Simulation summary

thermal ALD of Rh on Rh(100) from Rh(acetylacetonate)(CO)₂, followed by O₂ (doses: 10 Pa for 2 s then 100 Pa for 10 s, with 5 s purges, acac: acetylacetonate) was studied in a mean-field microkinetic model on optB88-vdW//rev-vdW-DF2 (worse than guessing on published processes) (remark: this model missed its lab check; the model has no sink for the precursor's carbon, so any that stays limits growth; saturation is unsure, as dense layers rebuild the surface; self-limited growth), where its net areal density of Rh atoms added per cycle at 200 °C equals 3.7 atoms/nm², its net areal density of Rh atoms added per cycle at 300 °C equals 4.0 atoms/nm² and its net areal density of Rh atoms added per cycle at 400 °C equals 4.1 atoms/nm².